Computed values

At the r2SCAN+rVV10 level, a-(In2O3)0.342(GeO2)0.295(SiO2)0.188(ZnO)0.174 (remark: a learned potential made the glass; this method failed its lab check; its conductivities tend to be low) shows an AF thermal conductivity at 600 K of 0.721 W m⁻¹ K⁻¹.

According to r2SCAN+rVV10, a-(HfO2)0.56(SiO2)0.297(La2O3)0.143 (remark: a learned potential made the glass; this method failed its lab check; its conductivities tend to be low) has an AF thermal conductivity at 600 K of 0.780 W m⁻¹ K⁻¹.

At the r2SCAN+rVV10 level, a-Ge10Te83S7 (at.%) (remark: a learned potential made the glass; this method failed its lab check; its conductivities tend to be low) shows an AF thermal conductivity at 100 K of 0.124 W m⁻¹ K⁻¹, an AF thermal conductivity at 150 K of 0.128 W m⁻¹ K⁻¹, an AF thermal conductivity at 200 K of 0.130 W m⁻¹ K⁻¹, an AF thermal conductivity at 250 K of 0.131 W m⁻¹ K⁻¹, an AF thermal conductivity at 400 K of 0.132 W m⁻¹ K⁻¹ and an AF thermal conductivity at 500 K of 0.132 W m⁻¹ K⁻¹.

At the r2SCAN+rVV10 level, a-Ge16Si24Se16S44 (at.%) (remark: a learned potential made the glass; this method failed its lab check; its conductivities tend to be low) shows an AF thermal conductivity at 600 K of 0.206 W m⁻¹ K⁻¹.

At the r2SCAN+rVV10 level, a-(In2O3)0.541(Al2O3)0.294(ZnO)0.165 (remark: a learned potential made the glass; this method failed its lab check; its conductivities tend to be low) shows an AF thermal conductivity at 100 K of 0.412 W m⁻¹ K⁻¹, an AF thermal conductivity at 150 K of 0.552 W m⁻¹ K⁻¹, an AF thermal conductivity at 200 K of 0.651 W m⁻¹ K⁻¹, an AF thermal conductivity at 250 K of 0.721 W m⁻¹ K⁻¹, an AF thermal conductivity at 400 K of 0.832 W m⁻¹ K⁻¹ and an AF thermal conductivity at 500 K of 0.866 W m⁻¹ K⁻¹.

According to r2SCAN+rVV10, a-(SiO2)0.621(La2O3)0.242(ZrO2)0.137 (remark: a learned potential made the glass; this method failed its lab check; its conductivities tend to be low) has an AF thermal conductivity at 100 K of 0.361 W m⁻¹ K⁻¹, an AF thermal conductivity at 150 K of 0.470 W m⁻¹ K⁻¹, an AF thermal conductivity at 200 K of 0.543 W m⁻¹ K⁻¹, an AF thermal conductivity at 250 K of 0.594 W m⁻¹ K⁻¹, an AF thermal conductivity at 400 K of 0.684 W m⁻¹ K⁻¹ and an AF thermal conductivity at 500 K of 0.715 W m⁻¹ K⁻¹.

According to r2SCAN+rVV10, a-Ge43As9Te25Se23 (at.%) (remark: a learned potential made the glass; this method failed its lab check; its conductivities tend to be low) has an AF thermal conductivity at 600 K of 0.169 W m⁻¹ K⁻¹.

At the r2SCAN+rVV10 level, a-(La2O3)0.455(SiO2)0.299(HfO2)0.209(Ta2O5)0.037 (remark: a learned potential made the glass; this method failed its lab check; its conductivities tend to be low) shows an AF thermal conductivity at 600 K of 0.746 W m⁻¹ K⁻¹.

According to r2SCAN+rVV10, amorphous In12Se88 (remark: a learned potential made the glass; this method failed its lab check; its conductivities tend to be low) has an AF thermal conductivity at 100 K of 0.125 W m⁻¹ K⁻¹, an AF thermal conductivity at 150 K of 0.131 W m⁻¹ K⁻¹, an AF thermal conductivity at 200 K of 0.133 W m⁻¹ K⁻¹, an AF thermal conductivity at 250 K of 0.134 W m⁻¹ K⁻¹, an AF thermal conductivity at 400 K of 0.135 W m⁻¹ K⁻¹ and an AF thermal conductivity at 500 K of 0.136 W m⁻¹ K⁻¹.

At the r2SCAN+rVV10 level, a-As14Sb25Se61 (at.%) (remark: a learned potential made the glass; this method failed its lab check; its conductivities tend to be low) shows an AF thermal conductivity at 600 K of 0.164 W m⁻¹ K⁻¹.

According to r2SCAN+rVV10, amorphous Ge8Se61S31 (remark: a learned potential made the glass; this method failed its lab check; its conductivities tend to be low) has an AF thermal conductivity at 100 K of 0.120 W m⁻¹ K⁻¹, an AF thermal conductivity at 150 K of 0.125 W m⁻¹ K⁻¹, an AF thermal conductivity at 200 K of 0.127 W m⁻¹ K⁻¹, an AF thermal conductivity at 250 K of 0.128 W m⁻¹ K⁻¹, an AF thermal conductivity at 400 K of 0.130 W m⁻¹ K⁻¹ and an AF thermal conductivity at 500 K of 0.130 W m⁻¹ K⁻¹.

At the r2SCAN+rVV10 level, a-(SiO2)0.81(Al2O3)0.125(Y2O3)0.065 (remark: a learned potential made the glass; this method failed its lab check; its conductivities tend to be low) shows an AF thermal conductivity at 600 K of 1.09 W m⁻¹ K⁻¹.

At the r2SCAN+rVV10 level, amorphous Hf78Y15Zr7 oxide (remark: a learned potential made the glass; this method failed its lab check; its conductivities tend to be low) shows an AF thermal conductivity at 600 K of 0.964 W m⁻¹ K⁻¹.

At the r2SCAN+rVV10 level, a-(Al2O3)0.575(SiO2)0.252(ZrO2)0.173 (remark: a learned potential made the glass; this method failed its lab check; its conductivities tend to be low) shows an AF thermal conductivity at 600 K of 1.44 W m⁻¹ K⁻¹.

At the r2SCAN+rVV10 level, amorphous Zr77Y23 oxide (remark: a learned potential made the glass; this method failed its lab check; its conductivities tend to be low) shows an AF thermal conductivity at 600 K of 1.14 W m⁻¹ K⁻¹.

According to r2SCAN+rVV10, a-Ge17Sb27Se56 (at.%) (remark: a learned potential made the glass; this method failed its lab check; its conductivities tend to be low) has an AF thermal conductivity at 100 K of 0.144 W m⁻¹ K⁻¹, an AF thermal conductivity at 150 K of 0.152 W m⁻¹ K⁻¹, an AF thermal conductivity at 200 K of 0.156 W m⁻¹ K⁻¹, an AF thermal conductivity at 250 K of 0.157 W m⁻¹ K⁻¹, an AF thermal conductivity at 400 K of 0.159 W m⁻¹ K⁻¹ and an AF thermal conductivity at 500 K of 0.160 W m⁻¹ K⁻¹.